| formula | symmetry | case | theory | magnetic moment of Na at the transition state [μ_B] | relaxation volume at the saddle point [Å3] | shortest Na–Hf separation in the transition-state geometry [Å] |
|---|---|---|---|---|---|---|
| Hf (hafnium) | P63/mmc, hexagonal | Na diffusion via vacancies, substituting for Hf, as a complex with a vacant Hf site | r2SCAN meta-GGA | 0 | -5.7 | 3.11 |